First-principles data

Calculations on hexagonal indium manganite (P6₃cm, #185) with r2SCAN+U (remark: the magnetic order is undecided) yield a net moment of 0.3 μB per atom.
Calculations on beta-Ag2Te (P21/c) with r2SCAN+rVV10 yield a net moment of 0.0 μB per atom.
With DFT-r2SCAN, we obtain for orthorhombic TlCaI₃ (Cmcm, #63) a net moment of 0.0 μB per atom.
Calculations on orthorhombic perovskite calcium manganese oxide with r2SCANh yield a net moment of 0.0 μB per atom.
Calculations on Tb2Ni2Zn (Immm) with DFT-r2SCAN (remark: 4f moments left out) yield a net moment of 0.0 μB per atom.
With DFT-r2SCAN, we obtain for Ta3V7Si6 (P-62m) a net moment of 0.2 μB per atom.
Calculations on tetragonal Li₈BaPd₄ (I4/mmm, #139) with DFT-r2SCAN yield a net moment of 0.0 μB per atom.
Calculations on orthorhombic ErNiCu (Imma, #74) with DFT-r2SCAN (remark: 4f moments left out) yield a net moment of 0.0 μB per atom.
With DFT-r2SCAN, we obtain for tetragonal HfTi₃P₂ (I4mm, #107) a net moment of 0.0 μB per atom.
Calculations on cubic LiPd₇ (Fm3̄m, #225) with DFT-r2SCAN (remark: the magnetic order is undecided) yield a net moment of 0.2 μB per atom.
With DFT-r2SCAN, we obtain for Sr3Tl2Sn (Cmmm) a net moment of 0.0 μB per atom.
Calculations on Ni2In-type MnNiGa with DFT-r2SCAN yield a net moment of 1.3 μB per atom.
Calculations on monoclinic TaS₅ (P2₁/m, #11) with r2SCAN+rVV10 yield a net moment of 0.0 μB per atom.
With DFT-HSE06, we obtain for orthorhombic Cs₂PtAs₂ (Cmcm, #63) a net moment of 0.0 μB per atom.
With DFT-PBEsol, we obtain for TiRuGe (Ima2) a net moment of 0.0 μB per atom.
With DFT-r2SCAN, we obtain for tetragonal TiAu₄ (I4/m, #87) a net moment of 0.0 μB per atom.